First-principles data

Task: estimate the rev-vdW-DF2//r2SCAN+rVV10 result for the reaction WCl4* + H2 → WHCl3* + HCl on amorphous HfO2 with 6.7 OH per nm², carrying the product of WCl5 → WCl4* + Cl* (1.19 nm² cell) (remark: not checked against measurements; one patch of a glass that a learned potential made).
Answer: activation barrier from the adsorbed state 1.19 eV, apparent barrier (transition state vs. separated reactants) 1.17 eV, reaction energy from the separated reactants to the adsorbed products 0.92 eV, ΔE_rxn (separated reactants → separated products) 1.32 eV and reaction energy for desorption of the gaseous product 0.40 eV

Q: What does transition-state theory on optB88-vdW//r2SCAN+rVV10 give for Mo(CO)6 adsorbed on a full inhibitor layer of iodoethane (bound by EtI → C2H5* + I*; 1.7 per nm²) on clean TiN(100) surface (1.78 nm² cell, gas at 10 Pa) (remark: not checked against measurements; its electronic state is in doubt; with estimated vibrations)?
A: The log10(equilibrium coverage) of the molecularly adsorbed species at 250 °C, as a fraction of sites and with reactions neglected is -1.8.